Simulation summary

Hf₂CoNiSi₂Ge₂ (space group Pm), Pm order with 75% unlike pairs / AM05 / mean density of states in a window of roughly ±0.4 eV centred on E_F: 0.423 states/eV per atom
Hf₃ZrC₂S₂ (space group P6̄m2), P-6m2 order with 15% unlike pairs / PET-OMat-S (machine-learned potential) / ΔE_f: -1.38 eV per atom
W₃Pd₂ (space group I4/mmm), +1% biaxial strain in the (110) plane / PET-OMAD-S (machine-learned potential) / atomic volume: 15.1 Å^3/atom
Lu₄SeS₃ (space group Cmmm), on the lattice of Sc4SeS3 / r2SCAN / avg. NN distance r_NN: 2.596 Å / average Lu-site bond length (6 nearest neighbors): 2.644 Å
SrCd6ZnAg3 (space group Amm2) / PBEsol / atomic volume: 21.3 Å^3/atom
HfAuSi₂ (space group P4/nmm) / MS2 (remark: doubtful: it includes the strain energy of another functional's geometry) / ΔE_f: -0.26 eV per atom
Sn₂Re₂Se₅Te₃ (space group P3m1) / GAM (remark: doubtful: it includes the strain energy of another functional's geometry) / ΔE_f: 0.30 eV per atom
W₂RuCo₅ (space group Amm2), +1.5% uniaxial strain along [010] / LDA / atomic volume: 11.5 Å^3/atom